Computed values

Ge3 Pt6 Si1 [C2/m], -0.8% uniaxial strain parallel to [100] by DFT (r2SCAN) → longest Ge–neighbour distance in the first coordination sphere 2.631 angstrom, mean ε_trans 0.317 %